Calculated properties

formula; space group; functional; result
Sc2ZrIr; No. 63; DFT (r2SCAN); "bare Drude plasma energy 2.96 eV; lowest bare plasma energy over all polarisations 1.86 eV; lowest plasmon excitation energy 13.78 eV; LSPR quality factor −ε′/ε″ (λ = 633 nm) 0.02; solar absorptance of an opaque sample 44 %; T_lum (film thickness 10 nm) 25 %"
TiCoAl2; No. 123; DFT (r2SCAN); "bare Drude plasma energy 3.41 eV; lowest plasmon excitation energy 17.87 eV; solar absorptance of an opaque sample 46 %; T_lum (film thickness 10 nm) 29 %; absorptive part ε2 of the interband dielectric function averaged from 800 to 2500 nm 33"
Y6AsTe3Se2; No. 12; r2SCAN+rVV10; "bare Drude plasma energy 3.24 eV; lowest bare plasma energy over all polarisations 2.36 eV; lowest plasmon excitation energy 16.20 eV; LSPR quality factor −ε′/ε″ (λ = 633 nm) 0.36; solar absorptance of an opaque sample 51 %; T_lum (film thickness 10 nm) 63 %"
La4Rh3Ga; Pmm2; DFT (r2SCAN); "bare Drude plasma energy 3.01 eV; lowest bare plasma energy over all polarisations 2.28 eV; lowest plasmon excitation energy 11.14 eV; solar absorptance of an opaque sample 42 %; T_lum (film thickness 10 nm) 22 %; hyperbolic spectral bandwidth Δ(ħω) 0.00 eV"
ZrPtSi3; No. 10; DFT (r2SCAN); "bare Drude plasma energy 3.23 eV; lowest bare plasma energy over all polarisations 2.31 eV; lowest plasmon excitation energy 19.39 eV; solar absorptance of an opaque sample 44 %; T_lum (film thickness 10 nm) 21 %; hyperbolic spectral bandwidth Δ(ħω) 0.00 eV"
La5N4F; Immm; DFT (r2SCAN); "bare Drude plasma energy 3.89 eV; lowest bare plasma energy over all polarisations 3.02 eV; lowest plasmon excitation energy 1.66 eV; transparency bandwidth above the plasmon resonance 0.31 eV; solar absorptance of an opaque sample 55 %; T_lum (film thickness 10 nm) 84 %"
potarite (PdHg); No. 123; DFT (r2SCAN); "bare Drude plasma energy 6.70 eV; lowest bare plasma energy over all polarisations 5.97 eV; LSPR quality factor −ε′/ε″ (λ = 633 nm) 0.19; solar absorptance of an opaque sample 37 %; T_lum (film thickness 10 nm) 32 %; hyperbolic spectral bandwidth Δ(ħω) 0.00 eV"
BaSnTe2F; P4/nmm; r2SCAN+rVV10; "bare Drude plasma energy 2.39 eV; lowest bare plasma energy over all polarisations 0.11 eV; lowest plasmon excitation energy 12.96 eV; interband absorption edge 0.34 eV; solar absorptance of an opaque sample 58 %; T_lum (film thickness 10 nm) 31 %"
ZrFeAl5; No. 123; DFT (r2SCAN); "bare Drude plasma energy 3.58 eV; lowest bare plasma energy over all polarisations 3.28 eV; lowest plasmon excitation energy 16.68 eV; solar absorptance of an opaque sample 47 %; T_lum (film thickness 10 nm) 25 %; hyperbolic spectral bandwidth Δ(ħω) 0.00 eV"
La2ZnSn; No. 225; DFT (r2SCAN); "bare Drude plasma energy 3.57 eV; lowest plasmon excitation energy 11.82 eV; solar absorptance of an opaque sample 43 %; T_lum (film thickness 10 nm) 21 %; absorptive part ε2 of the interband dielectric function averaged from 800 to 2500 nm 34"
SrLaPd5Ge2; No. 123; DFT (r2SCAN); "bare Drude plasma energy 4.66 eV; lowest bare plasma energy over all polarisations 4.37 eV; lowest plasmon excitation energy 11.37 eV; LSPR quality factor −ε′/ε″ (λ = 633 nm) 0.33; solar absorptance of an opaque sample 43 %; T_lum (film thickness 10 nm) 35 %"
Dy2CoGa8; P4/mmm; DFT (r2SCAN); "bare Drude plasma energy 5.14 eV; lowest bare plasma energy over all polarisations 3.32 eV; lowest plasmon excitation energy 14.77 eV; LSPR quality factor −ε′/ε″ (λ = 633 nm) 0.13; solar absorptance of an opaque sample 36 %; T_lum (film thickness 10 nm) 15 %"
WRh4Ir2; No. 12; DFT (r2SCAN); "bare Drude plasma energy 5.01 eV; lowest bare plasma energy over all polarisations 4.60 eV; LSPR quality factor −ε′/ε″ (λ = 633 nm) 0.53; solar absorptance of an opaque sample 24 %; T_lum (film thickness 10 nm) 10 %; hyperbolic spectral bandwidth Δ(ħω) 0.00 eV"
Hf4Ru5Ga; No. 123; DFT (r2SCAN); "bare Drude plasma energy 4.05 eV; lowest bare plasma energy over all polarisations 3.09 eV; lowest plasmon excitation energy 15.91 eV; solar absorptance of an opaque sample 49 %; T_lum (film thickness 10 nm) 22 %; hyperbolic spectral bandwidth Δ(ħω) 0.00 eV"
La3ScAl8; No. 160; DFT (r2SCAN); "bare Drude plasma energy 2.85 eV; lowest bare plasma energy over all polarisations 2.71 eV; lowest plasmon excitation energy 13.43 eV; LSPR quality factor −ε′/ε″ (λ = 633 nm) 0.07; solar absorptance of an opaque sample 37 %; T_lum (film thickness 10 nm) 16 %"
TaVNiIr; No. 47; DFT (r2SCAN); "bare Drude plasma energy 4.79 eV; lowest bare plasma energy over all polarisations 4.51 eV; lowest plasmon excitation energy 15.74 eV; solar absorptance of an opaque sample 37 %; T_lum (film thickness 10 nm) 15 %; hyperbolic spectral bandwidth Δ(ħω) 0.00 eV"
SrPt2Zn2; No. 139; DFT (r2SCAN); "bare Drude plasma energy 4.25 eV; lowest bare plasma energy over all polarisations 2.27 eV; lowest plasmon excitation energy 11.30 eV; LSPR quality factor −ε′/ε″ (λ = 633 nm) 0.39; solar absorptance of an opaque sample 37 %; T_lum (film thickness 10 nm) 26 %"
CaMgAuGa; No. 38; DFT (r2SCAN); "bare Drude plasma energy 4.28 eV; lowest bare plasma energy over all polarisations 3.77 eV; lowest plasmon excitation energy 11.32 eV; LSPR quality factor −ε′/ε″ (λ = 633 nm) 0.07; solar absorptance of an opaque sample 37 %; T_lum (film thickness 10 nm) 24 %"
Ca2Ag4InGa3; No. 115; DFT (r2SCAN); "bare Drude plasma energy 6.11 eV; lowest bare plasma energy over all polarisations 5.42 eV; lowest plasmon excitation energy 10.96 eV; LSPR quality factor −ε′/ε″ (λ = 633 nm) 1.4; solar absorptance of an opaque sample 25 %; T_lum (film thickness 10 nm) 38 %"
Sr2Pd3Zn; No. 194; DFT (r2SCAN); "bare Drude plasma energy 3.38 eV; lowest bare plasma energy over all polarisations 3.29 eV; lowest plasmon excitation energy 7.59 eV; LSPR quality factor −ε′/ε″ (λ = 633 nm) 0.23; solar absorptance of an opaque sample 42 %; T_lum (film thickness 10 nm) 32 %"
Y2AgAl8; P4/mmm; DFT (r2SCAN); "bare Drude plasma energy 4.79 eV; lowest bare plasma energy over all polarisations 3.28 eV; lowest plasmon excitation energy 14.57 eV; solar absorptance of an opaque sample 38 %; T_lum (film thickness 10 nm) 14 %; hyperbolic spectral bandwidth Δ(ħω) 0.00 eV"
Zn7Ga6; R-3m; DFT (r2SCAN); "bare Drude plasma energy 7.85 eV; lowest bare plasma energy over all polarisations 7.05 eV; lowest plasmon excitation energy 13.11 eV; LSPR quality factor −ε′/ε″ (λ = 633 nm) 2.1; solar absorptance of an opaque sample 12 %; T_lum (film thickness 10 nm) 10 %"
BaCaPd2As2; No. 164; DFT (r2SCAN); "bare Drude plasma energy 4.60 eV; lowest bare plasma energy over all polarisations 1.71 eV; lowest plasmon excitation energy 3.25 eV; transparency bandwidth above the plasmon resonance 0.00 eV; solar absorptance of an opaque sample 50 %; T_lum (film thickness 10 nm) 52 %"
La2YCu2; P4/mbm; DFT (r2SCAN); "bare Drude plasma energy 2.91 eV; lowest plasmon excitation energy 11.32 eV; LSPR quality factor −ε′/ε″ (λ = 633 nm) 0.71; solar absorptance of an opaque sample 35 %; T_lum (film thickness 10 nm) 35 %; hyperbolic spectral bandwidth Δ(ħω) 0.00 eV"
Sr2Pt2In; No. 71; DFT (r2SCAN); "bare Drude plasma energy 4.04 eV; lowest bare plasma energy over all polarisations 2.67 eV; lowest plasmon excitation energy 10.97 eV; LSPR quality factor −ε′/ε″ (λ = 633 nm) 0.20; solar absorptance of an opaque sample 44 %; T_lum (film thickness 10 nm) 41 %"
Mg3RhPd2In3; No. 189; DFT (r2SCAN); "bare Drude plasma energy 5.19 eV; lowest bare plasma energy over all polarisations 4.71 eV; lowest plasmon excitation energy 12.19 eV; LSPR quality factor −ε′/ε″ (λ = 633 nm) 0.72; solar absorptance of an opaque sample 32 %; T_lum (film thickness 10 nm) 32 %"
Y3Pt4Si2; No. 12; DFT (r2SCAN); "bare Drude plasma energy 3.78 eV; lowest bare plasma energy over all polarisations 2.86 eV; lowest plasmon excitation energy 15.07 eV; LSPR quality factor −ε′/ε″ (λ = 633 nm) 0.36; solar absorptance of an opaque sample 41 %; T_lum (film thickness 10 nm) 38 %"
NiHf2N2; I4/mmm; DFT (r2SCAN); "bare Drude plasma energy 4.98 eV; lowest bare plasma energy over all polarisations 3.76 eV; lowest plasmon excitation energy 18.69 eV; solar absorptance of an opaque sample 50 %; T_lum (film thickness 10 nm) 47 %; hyperbolic spectral bandwidth Δ(ħω) 0.00 eV"
Ti2Co2Ir2ZnIn; No. 115; DFT (r2SCAN); "bare Drude plasma energy 3.67 eV; lowest bare plasma energy over all polarisations 3.53 eV; lowest plasmon excitation energy 14.81 eV; solar absorptance of an opaque sample 48 %; T_lum (film thickness 10 nm) 17 %; hyperbolic spectral bandwidth Δ(ħω) 0.00 eV"
NbSnBi; No. 70; DFT (r2SCAN); "bare Drude plasma energy 2.66 eV; lowest bare plasma energy over all polarisations 2.48 eV; lowest plasmon excitation energy 16.80 eV; solar absorptance of an opaque sample 44 %; T_lum (film thickness 10 nm) 17 %; hyperbolic spectral bandwidth Δ(ħω) 0.00 eV"
Sc5HfPt6; Immm; DFT (r2SCAN); "bare Drude plasma energy 6.34 eV; lowest bare plasma energy over all polarisations 5.91 eV; lowest plasmon excitation energy 2.60 eV; transparency bandwidth above the plasmon resonance 0.00 eV; LSPR quality factor −ε′/ε″ (λ = 633 nm) 0.85; solar absorptance of an opaque sample 36 %"
Sc6SnAs2Se3; No. 12; DFT (r2SCAN); "bare Drude plasma energy 3.73 eV; lowest bare plasma energy over all polarisations 3.47 eV; lowest plasmon excitation energy 17.45 eV; solar absorptance of an opaque sample 59 %; T_lum (film thickness 10 nm) 42 %; hyperbolic spectral bandwidth Δ(ħω) 0.00 eV"